Simulation summary

r2SCAN+U, with faces that a learned potential relaxed and DFT didn't predicts that Al₃CrO₆ [P2₁/m] has an E_form of a 5 nm particle from MLFF-relaxed slabs not re-relaxed in DFT of -3.007 eV/atom.